Simulation summary

## PdO2F (C2221)
SevenNet-0 (machine-learned potential) results
atomic volume: 11 Å³ per atom

## Al2SSe2 (Imm2, No. 44)
DFT-r2SCAN results
electron effective mass m*: 0.38 m₀